Compound & Case & Theory & Remark & Result \\
\hline
near-interface O vacancy complexed with 2 H atoms at a-Al$_2$O$_3$/monolayer MoS$_2$ & 1.5 Å into the amorphous Al2O3 from interface 1 & TASK & one site in one model; the passivant doesn't stay bonded at the defect; includes a wider rearrangement of the stack; an unsure charge correction; the same calculation in HSE06 missed its lab check & transition level above valence band of monolayer MoS2 (+4/+2) 1.72 eV \\
S at the O site near the interface of a-HfO$_2$ on ML MoS$_2$ & 1.4 Å into the amorphous HfO2 from interface 2, at a site bonded to 3 Hf & HISS & one site in one model; includes a wider rearrangement of the stack; not converged with the cell's size; an unsure charge correction; its depth differs with its charge; the same calculation in HSE06 missed its lab check & transition level above valence band of monolayer MoS2 (+6/+4) 0.20 eV \\